First-principles data

SevenNet-l3i5 (machine-learned potential) predicts that MoPtS3Se [Pm] (remark: doubtful: it includes the strain energy of another functional's geometry) has a ΔH_f of -0.41 eV/atom. DFT (PBE) gives rhombohedral Cd8Se4TeS3 [R3m, No. 160] a ΔH_f of -0.60 eV/atom. DFT-LDA gives rhombohedral Nb2Ti5C3N4 [R3m, No. 160] (remark: doubtful: it includes the strain energy of another functional's geometry) a ΔH_f of -1.62 eV/atom. DFT (PBEsol) gives monoclinic AlCoLiNaO4 [Cm, No. 8] a ΔH_f of -2.09 eV/atom.